{"compound": "In–In pair (neutral atoms, isolated)", "system": "lowest-energy electronic solution found, vs. two non-interacting atoms", "method": "scalar-relativistic ωB97M-V", "remark": "not checked against measurements", "interaction energy (2.4 Å apart) [eV]": -0.323, "interaction energy (2.6 Å apart) [eV]": -0.753}